DFT results

| Formula | Space group | System | Functional | Calculated band gap [eV] |
|---|---|---|---|---|
| CdZnO2 | I-42d | - | HLE17 | 1.40 |
| KAgC2 | P4/mmm | - | optB86b-vdW | 2.29 |
| Cu2ZnGeTe4 | I-42m | uniaxial [100] strain of +1.5%, laterally clamped | r2SCAN meta-GGA | 0.00 |
| Hf4InPtN2 | P-6m2 | - | HSEsol | 0.00 |
| MgCd5Se4Te2 | P31m | - | TASK | 2.18 |
| MgPt3O8 | R-3m | - | HSE06+D3(BJ) | 0.00 |
| NaLi2AuI4 | I-42m | - | mBEEF | 2.97 |
| LaTi2Pd2 | Fmmm | - | HSE06 hybrid DFT | 0.00 |